Computed values

* amorphous InGaZnO₄, O atom (bonded to 1 In and 2 Ga; 2.38 Å from the defect) at interstitial H (charge -1; as H on metal; nearest metals Zn at 1.7 Å, Ga at 1.7 Å, Ga at 3.1 Å, In at 3.4 Å and In at 3.4 Å): r2SCAN meta-GGA (remark: such values missed their lab check; a learned potential made the glass; usually not the lowest form at this charge; includes a lasting rearrangement of the glass) quadrupole coupling C_Q of ¹⁷O 5.77 MHz, field-gradient asymmetry η 0.66
* amorphous indium zinc oxide with an atomic In:Zn ratio of 5:1, O atom (bonded to 1 In and 2 Zn at 1.87 to 2.07 Å), quenched structure 2, no defects: LAK on r2SCAN geometries (remark: such values missed their lab check; a learned potential made the glass) quadrupole coupling C_Q of ¹⁷O 4.54 MHz
* amorphous indium gallium zinc oxide with an atomic ratio of In:Ga:Zn = 3:1:2, O atom (bonded to 2 In and 2 Ga; 3.81 Å from the defect) at an O vacancy holding one H (charge +1; as H on metal; the missing O was bonded to 4 In; nearest metals In at 2.1 Å, In at 2.3 Å, In at 2.3 Å, In at 2.5 Å and Ga at 3.5 Å): HSE06 on r2SCAN geometries (remark: such values missed their lab check; a learned potential made the glass) quadrupole coupling C_Q of ¹⁷O 3.88 MHz
* amorphous indium gallium zinc oxide with an atomic ratio of In:Ga:Zn = 4:2:3, O atom (bonded to 4 In; 3.34 Å from the defect) at an O vacancy holding one H (charge +1; as H on metal; the missing O was bonded to 2 In and 2 Zn; nearest metals Zn at 1.8 Å, Zn at 1.9 Å, In at 2.0 Å, In at 2.6 Å and In at 3.7 Å): LAK on r2SCAN geometries (remark: such values missed their lab check; a learned potential made the glass) quadrupole coupling C_Q of ¹⁷O 2.30 MHz
* amorphous indium gallium zinc oxide with an atomic ratio of In:Ga:Zn = 10:1:1, O atom (bonded to 3 In and 1 Zn at 2.04 to 2.24 Å), quenched structure 4, no defects: r2SCAN with semicore states (remark: such values missed their lab check; a learned potential made the glass; the sign means little, as η is near 1) quadrupole coupling C_Q of ¹⁷O -1.84 MHz
* amorphous Ga₂O₃, O atom (bonded to 3 Ga at 1.87 to 1.98 Å), quenched structure 3, no defects: LAK on r2SCAN geometries (remark: such values missed their lab check; a learned potential made the glass) quadrupole coupling C_Q of ¹⁷O 4.62 MHz
* amorphous indium zinc oxide with an atomic In:Zn ratio of 1:1, O atom (bonded to 2 In and 2 Zn at 1.97 to 2.28 Å) (the lower in coupling of 2 such), quenched structure 1, no defects: r2SCAN meta-GGA (remark: such values missed their lab check; a learned potential made the glass) quadrupole coupling C_Q of ¹⁷O -1.52 MHz, field-gradient asymmetry η 0.79
* amorphous indium gallium oxide with an atomic In:Ga ratio of 2:1, O atom (bonded to 2 In and 1 Ga; to 1 In and 2 Ga without the defect; 3.68 Å from the defect) at an O vacancy (charge +2; the missing O was bonded to 1 In and 2 Ga; nearest metals Ga at 2.3 Å, Ga at 2.4 Å, In at 2.4 Å, Ga at 3.1 Å and Ga at 3.1 Å): LAK on r2SCAN geometries (remark: such values missed their lab check; a learned potential made the glass; the structure isn't a minimum in HSE06; includes a lasting rearrangement of the glass) quadrupole coupling C_Q of ¹⁷O 5.47 MHz